Im-3m Ta(100) on Fm-3m ScS(100) / r2SCAN+rVV10 / interface separation energy: 2.04 J/m^2 / minimum distance across the interface d_min: 2.49 angstrom / contact potential across the interface: 1.12 eV
Fm-3m BaTe (100)/Cmc2_1 Cs2S3 (010) interface / r2SCAN+rVV10 / interface separation energy: 0.30 J/m^2 / minimum distance across the interface d_min: 3.34 angstrom / interface dipole: 1.59 eV
Pm-3m Ca3PN (100)/Pm-3m BaSnO3 (100) interface / r2SCAN+rVV10 / interface separation energy: 2.33 J/m^2 / minimum distance across the interface d_min: 2.00 angstrom / interface dipole: -0.98 eV
F-43m BAs (111)B/R-3m RbHoS2 (0001) interface / r2SCAN+rVV10 / interface separation energy: 0.45 J/m^2 / minimum distance across the interface d_min: 3.46 angstrom
I-42d CuAlTe2(110) on P-4m2 AlInAs2(112) [zincblende (110)], fit 2 / r2SCAN+rVV10 / interface separation work (W_sep): 1.28 J/m^2 / closest atomic contact across the interface: 2.34 angstrom / interface dipole: 0.05 eV
P-43m Cu3NbSe4(110) on F-43m CdS(110) / r2SCAN+rVV10 / interface separation energy: 0.70 J/m^2 / minimum distance across the interface d_min: 2.19 angstrom / interface dipole: -0.15 eV
Pnma Na2S5(011) on Pca21 HfO2(110) / r2SCAN+rVV10 / interface separation energy: 0.73 J/m^2 / minimum distance across the interface d_min: 1.61 angstrom / interface dipole: 0.16 eV
Cmcm BaPd (010)/R-3c ScBO3 (10-14) interface / r2SCAN+rVV10 (remark: this method failed a lab check: work of separation) / interface separation energy: 0.73 J/m^2
Cmcm HfGe2 (010)/P6_3/mmc Nb4AlC3 (0001) interface / r2SCAN+rVV10 / interface separation energy: 4.09 J/m^2 / minimum distance across the interface d_min: 2.72 angstrom / contact potential across the interface: 0.63 eV
Ni (001)/corundum-type In2O3 (11−20) stack / r2SCAN+rVV10 (remark: this method failed a lab check: a work of adhesion's change between two substrates) / work of interfacial separation per unit area: 2.30 J/m^2 / work of adhesion (lesser of the work of separation and twice the metal surface energy): 2.30 J/m^2 / contact angle (CA): 102 degrees
P4/mmm MnAl (001)/F-43m CdS (100) interface / r2SCAN+rVV10 (remark: this method failed a lab check: work of separation) / interface separation energy: 2.07 J/m^2
Fddd TiSi2(010) on P4/nmm ThOTe(001) / r2SCAN+rVV10 (remark: this method failed a lab check: work of separation) / interface separation energy: 0.53 J/m^2
P-6m2 MoC(10-10) on P63/mmc CuAlO2(10-10) / r2SCAN+rVV10 (remark: this method failed a lab check: work of separation) / interface separation energy: 1.00 J/m^2
R3m InSe (0001)/F-43m BAs (111)B interface / r2SCAN+rVV10 / interface separation energy: 0.23 J/m^2 / minimum distance across the interface d_min: 3.63 angstrom
Ta (110)/TiO2-terminated SrTiO3 (001) stack / r2SCAN+rVV10 (remark: this method failed a lab check: a work of adhesion's change between two substrates) / work of interfacial separation per unit area: 2.73 J/m^2 / work of adhesion (lesser of the work of separation and twice the metal surface energy): 2.73 J/m^2 / contact angle (CA): 93 degrees
Li (110)/HfC (001) stack / r2SCAN+rVV10 / work of interfacial separation per unit area: 1.61 J/m^2 / work of adhesion (lesser of the work of separation and twice the metal surface energy): 1.10 J/m^2 / contact angle (CA): 0 degrees / interlayer distance at the interface: 1.98 angstrom